Calculated properties

Crystal, Space group, System, expt., Method, Elastic Debye temperature [K]
ordered InGa₀.₅Al₀.₅S₃, R3, "ordered, space group R3, 88% unlike pairs", -, PET-OMAD-S (machine-learned potential), 322.4
ε-TiH2, I4/mmm, -, -, PBEsol, 449.8
Li2TaSbO6, R-3, -, -, PBE, 598.8
MgCdZn₄O₆, P2/m, -, -, PBEsol, 474.4
GaAl₅N₆, Pm, -, -, PET-OMAD-S (machine-learned potential), 821.7
alpha-iron, -, -, "Debye temperature 453 K (calorimetric, fitted to heat capacity curve)", PBEsol, 524.1
rock-salt indium phosphide, Fm3̄m, -, InP (F-43m): Debye temperature 321 K, GFN1-xTB (tight binding), 354.0
β-silicon nitride, -, -, Si3N4 (phase not stated): Debye temperature 1248 K, PBE, 936.2
InGa₂P₂Sb, Imm2, -, -, PET-OMat-S (machine-learned potential), 285.1
HfSnTi₂O₈, P2, -, -, PBEsol, 422.7
ordered Mg₀.₅Cd₀.₅Se₀.₇₅Te₀.₂₅, P3m1, -, -, PBEsol, 189.3
MgTa₂O₆ (magnesium tantalate), P4̄2₁m, -, -, SevenNet-0 (machine-learned potential), 473.3